We ran r²SCAN+rVV10 on CoCp(CO)2 adsorbed on amorphous SiO2 with 4.1 OH per nm² (coverage 0.69 per nm², intact) (remark: one small patch, and a learned potential made the glass; the surface is metastable, as it has a lower form) and found that its distortion energy of the surface on adsorption is 0.08 eV, its adsorbate distortion energy is 0.03 eV, its ΔE_int of the deformed adsorbate and slab is -1.01 eV and its non-local van der Waals contribution to the adsorption energy is -0.45 eV.